Calculated properties

Compound & Space group & Case & Functional & Remark & Result \\
\hline
SnVMo$_2$S$_8$ & P3m1 & Bi atom occupying a Mo lattice site (site 1 of 2), 1 in 6 & SOGGA & doubtful & net spin moment of the cell 2.271 μB \\
RaMnTeO6 & P312 & neutral Ra interstitial, 27-atom cell & PBEsol+U & doubtful: the moment doesn't fit the electron count, so bands are partly filled on this k-mesh & net spin moment of the cell 9.445 μB; largest spin moment on one atom 3.296 μB \\
Sr4IrO6 & R-3c & Ag substituting for Ir, 1 in 4 & r2SCAN meta-GGA & doubtful & net spin moment of the cell 6 μB \\
Bi$_2$Se$_3$ & R$\bar{3}$c & Ti atom occupying a Bi lattice site, 1 in 12 & r2SCAN meta-GGA & - & net spin moment of the cell 1 μB; largest spin moment on one atom 0.888 μB \\
PbZnF$_6$ & R$\bar{3}$ & Au atom occupying a Zn lattice site, 1 in 4 & rMS-RPBEl & - & net spin moment of the cell 1 μB; largest spin moment on one atom 0.663 μB \\
HfGe2Si3N8 & R-3m & neutral N interstitial, 28-atom cell & EV93 & - & net spin moment of the cell 1 μB; largest spin moment on one atom 0.360 μB \\
Cu$_2$Y$_2$Te & P$\bar{6}$m2 & Mn atom occupying a Cu lattice site (site 2 of 2), 12.5% Mn & r2SCAN meta-GGA & doubtful & net spin moment of the cell 3.896 μB \\
ordered Zr$_{0.75}$Ti$_{0.25}$O$_2$ & Fmm2 & Bi atom occupying a Zr lattice site (4-fold site), 1 in 6 & DFT (PBEsol) & doubtful: it relaxed to a cell whose proportions differ from the given one's by over 8% & net spin moment of the cell 0.997 μB; largest spin moment on one atom 0.175 μB \\
CaSnO3 & R-3 & Gd substituting for Ca, 25% Gd & r2SCAN meta-GGA & doubtful & net spin moment of the cell 7.038 μB; largest spin moment on one atom 6.906 μB \\
InNaRb$_2$I$_4$ & P2/m & Zn atom occupying an In lattice site, 1 in 4 & DFT-LDA & - & net spin moment of the cell 1 μB; largest spin moment on one atom 0.450 μB \\
Sn$_3$TiSSe$_7$ & P3m1 & N atom occupying a Se lattice site (site 4 of 7), 1 in 28 & r2SCAN+rVV10 & - & net spin moment of the cell 1 μB; largest spin moment on one atom 0.752 μB \\
Ta$_2$O$_5$ & Cmmm & C atom occupying an O lattice site (site 1 of 3), 1 in 20 & v2-sregTM & - & net spin moment of the cell 2.008 μB; largest spin moment on one atom 0.704 μB \\